First-principles data

Ba2CaTeO6 (Fm-3m) | r2SCAN meta-GGA | static dielectric constant κ 17.1
trigonal Sc2YN3 (P-3m1) | r2SCAN meta-GGA | static dielectric constant κ 59.2
Gd3FeO6 (Cmc21) | r2SCAN+U and HSE06 | static dielectric constant κ 14.9
BiTaO4 (Pnna) | r2SCAN meta-GGA | static dielectric constant κ 57.4; vs lab value: BiTaO4 (phase not stated): static permittivity 43.5 (ceramic, microwave frequency)
orthorhombic Ir2TaScSb2 (Pmn21) | r2SCAN meta-GGA | static dielectric constant κ 21.4
Mg2Ga2Se3S2 (P-3m1) | r2SCAN and r2SCAN+rVV10 | static dielectric constant κ 10.2
hexagonal barium iodide (P-62m) | r2SCAN and r2SCAN+rVV10 | static dielectric constant κ 11.2
trigonal calcium hexafluoroplatinate (P-31c) | r2SCAN meta-GGA | static dielectric constant κ 4.7
orthorhombic AlGaSr2S5 (Cmc21) | r2SCAN meta-GGA | static dielectric constant κ 14.1
rhombohedral SnBi3Ag3S8 (R-3m) | r2SCAN meta-GGA | static dielectric constant κ 58.6
monoclinic MnSb2N4H8S4 (C2/c) | r2SCAN+rVV10 and PBEsol+U | static dielectric constant κ 10.6
monoclinic KOH·H2O (P21/c) | r2SCAN meta-GGA | static dielectric constant κ 6.3
triclinic Ag2SrSiSeS3 (P1) | r2SCAN meta-GGA | static dielectric constant κ 13.0
monoclinic BiSO3F (P21/m) | r2SCAN meta-GGA | static dielectric constant κ 17.1
monoclinic CdSO4·H2O (P21/c) | r2SCAN meta-GGA | static dielectric constant κ 7.0
tetragonal AlCd2AgO4 (I-42m) | r2SCAN meta-GGA | static dielectric constant κ 12.8